DFT results

At the r2SCAN level, TiZnAl (Imma, No. 74) shows a free-carrier plasma frequency of 2.85 eV, a r.m.s. Fermi speed of 3.25 ×10⁵ m/s, a ρ_0 × λ of 21.2 ×10⁻¹⁶ Ω m², a smallest intraband plasma frequency of 2.73 eV, a largest principal value of ω_p of 2.95 eV and a resistivity × MFP along the best axis of 18.4 ×10⁻¹⁶ Ω m². According to r2SCAN, Y3Pd4Ge4 (Immm, No. 71) has a free-carrier plasma frequency of 2.98 eV, a r.m.s. Fermi speed of 3.36 ×10⁵ m/s, a ρ_0 × λ of 21.5 ×10⁻¹⁶ Ω m², a smallest intraband plasma frequency of 2.65 eV, a largest principal value of ω_p of 3.44 eV and a resistivity × MFP along the best axis of 17.9 ×10⁻¹⁶ Ω m². At the r2SCAN level, Fe2Ni3Pt3 (Pmmm, No. 47) shows a free-carrier plasma frequency of 5.48 eV, a r.m.s. Fermi speed of 5.18 ×10⁵ m/s, a ρ_0 × λ of 11.4 ×10⁻¹⁶ Ω m², a smallest intraband plasma frequency of 5.37 eV, a largest principal value of ω_p of 5.66 eV and a resistivity × MFP along the best axis of 10.7 ×10⁻¹⁶ Ω m². According to r2SCAN, NiRh6Pt (P4/mmm, No. 123) has a free-carrier plasma frequency of 6.68 eV, a r.m.s. Fermi speed of 4.42 ×10⁵ m/s, a ρ_0 × λ of 5.42 ×10⁻¹⁶ Ω m², a smallest intraband plasma frequency of 6.15 eV, a largest principal value of ω_p of 6.93 eV and a resistivity × MFP along the best axis of 5.08 ×10⁻¹⁶ Ω m². At the r²SCAN+rVV10 level, In2GaBi (P21/m, No. 11) shows a free-carrier plasma frequency of 6.91 eV, a r.m.s. Fermi speed of 10.4 ×10⁵ m/s, a ρ_0 × λ of 11.6 ×10⁻¹⁶ Ω m², a smallest intraband plasma frequency of 6.35 eV, a largest principal value of ω_p of 7.31 eV and a resistivity × MFP along the best axis of 10.2 ×10⁻¹⁶ Ω m². According to r2SCAN, Ta5RhPt4 (P4/mmm, No. 123) has a free-carrier plasma frequency of 5.98 eV, a r.m.s. Fermi speed of 6.16 ×10⁵ m/s, a ρ_0 × λ of 8.98 ×10⁻¹⁶ Ω m², a smallest intraband plasma frequency of 5.00 eV, a largest principal value of ω_p of 6.42 eV and a resistivity × MFP along the best axis of 7.75 ×10⁻¹⁶ Ω m². According to r2SCAN, DyFe6Ga6 (Immm, No. 71) has a free-carrier plasma frequency of 3.08 eV, a r.m.s. Fermi speed of 3.66 ×10⁵ m/s, a ρ_0 × λ of 22.7 ×10⁻¹⁶ Ω m², a smallest intraband plasma frequency of 2.53 eV, a largest principal value of ω_p of 3.87 eV and a resistivity × MFP along the best axis of 17.1 ×10⁻¹⁶ Ω m². According to r2SCAN, Y10Sn3Sb3 (P-62m, No. 189) has a free-carrier plasma frequency of 2.00 eV, a r.m.s. Fermi speed of 2.64 ×10⁵ m/s, a ρ_0 × λ of 34.5 ×10⁻¹⁶ Ω m², a smallest intraband plasma frequency of 1.95 eV, a largest principal value of ω_p of 2.10 eV and a resistivity × MFP along the best axis of 32.7 ×10⁻¹⁶ Ω m². According to r2SCAN, ZnGa3Al12 (P4/mmm, No. 123) has a free-carrier plasma frequency of 10.79 eV, a r.m.s. Fermi speed of 14.0 ×10⁵ m/s, a ρ_0 × λ of 6.24 ×10⁻¹⁶ Ω m², a smallest intraband plasma frequency of 10.52 eV, a largest principal value of ω_p of 10.92 eV and a resistivity × MFP along the best axis of 6.06 ×10⁻¹⁶ Ω m². At the r²SCAN+rVV10 level, In3Te4 (P-43m, No. 215) shows a free-carrier plasma frequency of 3.08 eV, a r.m.s. Fermi speed of 5.18 ×10⁵ m/s and a ρ_0 × λ of 27.4 ×10⁻¹⁶ Ω m². At the r2SCAN level, Sr4Pt3Ag (Pmm2, No. 25) shows a free-carrier plasma frequency of 3.34 eV, a r.m.s. Fermi speed of 6.53 ×10⁵ m/s, a ρ_0 × λ of 30.0 ×10⁻¹⁶ Ω m², a smallest intraband plasma frequency of 2.60 eV, a largest principal value of ω_p of 3.93 eV and a resistivity × MFP along the best axis of 23.2 ×10⁻¹⁶ Ω m². At the r2SCAN level, Zr6IrIn2 (P-62m) shows a free-carrier plasma frequency of 3.36 eV, a r.m.s. Fermi speed of 2.98 ×10⁵ m/s, a ρ_0 × λ of 14.8 ×10⁻¹⁶ Ω m², a smallest intraband plasma frequency of 2.07 eV, a largest principal value of ω_p of 5.02 eV and a resistivity × MFP along the best axis of 7.95 ×10⁻¹⁶ Ω m².